DFT results

La8Ge5Sn (I-4, tetragonal) / r2SCAN meta-GGA / unit-cell parameter a: 9.478 Å / lattice parameter c: 9.466 Å
TmCo2B2C (I4/mmm) / MS-PBEl / density of states within about 0.2 eV of the Fermi energy: 1.255 states/eV per atom / spin polarization near the Fermi level: -79.28 % / largest single-site spin moment (m_max): 1.620 μB
Mg6Pt2Ag (10-10) surface (P-3m1, trigonal), film thickness 15.9 Å / r2SCAN+SOC / calculated band gap: 0.0 eV
scheelite-type YVO4, Er_Y defect, 1 out of 8 / DFT (PBEsol) / unit-cell parameter a: 5.004 Å / lattice parameter c: 11.12 Å / mean dopant–neighbour distance over the 8 closest atoms: 2.341 Å / relative change in volume per atom: -0.167 %
Be2HgZnTe4 (Cm, monoclinic) / DFT (PBEsol) / me*: 0.11 m_0
MoPd8 (110) surface (I4/mmm, tetragonal), film thickness 5.8 Å / r2SCAN meta-GGA / E_surf: 1.6 J m-2
AuAsTe4 (010) surface (C2/m, monoclinic), film thickness 6.3 Å / HSE12s (remark: doubtful: this k-mesh is coarse for a metal) / electron affinity χ: 5.0 eV
Ru3Ni (P-6m2, hexagonal), Cu_Ni defect, 1 out of 9 / r2SCAN meta-GGA / density of states within about 0.4 eV of the Fermi energy: 0.952 states/eV per atom
TaNbV2O6 (R3, rhombohedral), Zr_Ta defect, 1 out of 4 / r2SCAN meta-GGA / density of states within about 0.4 eV of the Fermi energy: 0.309 states/eV per atom / spin polarization near the Fermi level: -33.01 % / net spin magnetic moment per cell: 17 μB / largest single-site spin moment (m_max): 2.055 μB
Bi4Sb2Se4Te5 (Cm), sheet, 2 layers / r2SCAN+D3(BJ) (remark: doubtful) / E_vac − E_VBM: 5.2 eV
Na2Li2TaNb3Te8 (Cm, monoclinic) / r2SCAN meta-GGA / E_form: -0.7 eV/atom
NbTi5C6 (P2/m, monoclinic), V_C⁰ defect (site 2 of 4), 24-atom host supercell, chemical potentials taken from the elemental phases / r2SCAN meta-GGA / E_f: 1.2 eV
L12 TiPd3 (Pm-3m), Co substituting for Ti, 1 in 8 / DFT (PBEsol) / density of states within about 0.4 eV of the Fermi energy: 0.467 states/eV per atom / spin polarization near the Fermi level: -32.93 % / net spin magnetic moment per cell: 2.968 μB / largest single-site spin moment (m_max): 2.218 μB
YPd4Al3 (R-3m, rhombohedral), Ga_Al defect (7-fold site), 1 out of 12 / r2SCAN meta-GGA / density of states within about 0.4 eV of the Fermi energy: 0.386 states/eV per atom
Bi2O3 (Pbcn, orthorhombic) / r2SCAN meta-GGA / E_form: -1.3 eV/atom [observed: Bi2O3 (P21/c): formation enthalpy -571 kJ/mol (298 K)]
Cr3Pd2, (110) film, about 8 Å thick, with Fe for the outermost Cr / DFT (PBEsol) (remark: doubtful) / work function Φ: 4.9 eV
AgCuZn2 (I-4m2), (100) surface, 9.3 Å film / SCAN+rVV10 / work function Φ: 4.4 eV
Ti10B3C3Si4 (P2/m, monoclinic) / r2SCAN+D3(BJ)-ATM / density of states within about 0.4 eV of the Fermi energy: 0.306 states/eV per atom
KInP (C2/m), neutral In vacancy, 36-atom cell, from the pure elements / SevenNet-l3i5 (machine-learned potential) / E_f: 1.7 eV
WCoNi (C2) / r2SCAN+rVV10 / density of states within about 0.4 eV of the Fermi energy: 0.876 states/eV per atom
MnAl (I41/amd, tetragonal) / AM05 (remark: doubtful: it includes the strain energy of another functional's geometry) / E_form: -0.2 eV/atom [observed: MnAl (phase not stated): formation enthalpy -43.4 kJ/mol]
Pb4SnSe5 (Immm, orthorhombic) / r2SCAN meta-GGA / unit-cell parameter a: 4.346 Å / unit cell dimension b: 6.151 Å / lattice parameter c: 21.75 Å / D_calc: 7.669 g cm⁻³ / average nearest-neighbor distance ⟨dNN⟩: 3.059 Å / minimum nearest-neighbour distance: 3.026 Å
CsPtF6, thin (11-20)-oriented layer, roughly 8 angstroms thick, using the ordered phase's crystallographic axes / HISS+SOC / density of states within about 0.2 eV of the Fermi energy: 0.702 states/eV per atom
TiCu9In2 (C2/m, monoclinic), Ti_In⁰ defect, 36-atom host supercell, chemical potentials taken from the elemental phases / DFT (PBEsol) / E_f: -0.4 eV